Calculated properties

Task: estimate the HSE06 on r²SCAN geometries result for a Zn atom (bonded to 4 O; 3.32 Å from the defect) at interstitial H (charge -1; as a hydroxyl; nearest metals Zn at 2.7 Å, In at 2.7 Å, Zn at 2.8 Å, Zn at 3.1 Å and Zn at 3.1 Å) in amorphous In-Zn-O with In:Zn = 1:2 (remark: such values missed their lab check; a learned potential made the glass; it may ionize in a larger cell; metals trap two of the electrons, and in HSE06 such forms are almost never as stable as charge +1; includes a lasting rearrangement of the glass; the sign means little, as η is near 1).
Answer: electric quadrupole interaction constant C_Q(⁶⁷Zn) -10.7 MHz